First-principles data

| Formula | Space group | System | Theory | Remark | Result |
|---|---|---|---|---|---|
| Ti2Ga5 | P4/mbm | (100) surface, 13.6 Å film | PBEsol+D3(BJ)+SOC | - | work function φ 3.93 eV |
| rhombohedral Ba$_{2}$BiSbO$_{6}$ | - | - | HSE06 | - | BaBiO$_{3}$–BaSbO$_{3}$ mixing energy (R-3 endmembers as reference) -140.9 meV atom⁻¹ |
| Cs$_{2}$MnSnTe$_{4}$ | #2 | $\mathrm{Fe_{Mn}}$, sublattice concentration 1/4 | PBEsol | - | substitutional energy 0.74 eV |
| TiAg$_{2}$Al | - | (110)-oriented film, approximately 8 Å thick | vdW-DF-C09 | - | maximum spin magnetic moment on a single atom 1.280 μB |
| Sc2RuCo | Fm-3m | (110) surface, 4.4 Å film | WC | - | total magnetic moment per atom 0.21 Bohr magnetons per atom |
| Au$_{5}$Ag$_{6}$Ga(001) surface | #71 | thickness t = 17.9 Å | r2SCAN | - | average nearest-neighbor distance 2.827 Å; distance between the top and bottom atomic planes of the slab 16.27 Å; smallest interatomic separation 2.683 Å |
| Ti$_{4}$MnIr | - | (110)-oriented film, ~8 Å thick, outermost Ir replaced by Cu | r2SCAN | - | DOS within ~0.2 eV of E$_{F}$ 0.810 states/eV per atom |
| Ba3Cu6SiGe2 | C2/m | - | SevenNet-l3i5 (machine-learned potential) | - | bulk modulus B$_{0}$ 56 GPa |
| TiVWFe$_{9}$ | #160 | - | PBEsol | - | mass density 9.782 g/cm^3; average nearest-neighbor distance 2.448 Å; unit cell dimension a 5.017 Å; cell length c 18.35 Å; average bond length from Fe to its 12 closest atoms 2.503 Å |
| RhNi3 | Pmmn | (100) surface, 8.2 Å film | r2SCAN | - | work function φ 4.97 eV |
| purple gold (AuAl$_{2}$) | - | $\mathrm{Na_{Al}}$, sublattice concentration 1/32 | HSE06 | doubtful | DOS within ~0.4 eV of E$_{F}$ 0.309 states/eV per atom |
| SrIn$_{2}$Bi(100) surface | #59 | thickness t = 9.7 Å | r2SCAN+SOC | - | surface energy γ 0.43 J/m2 |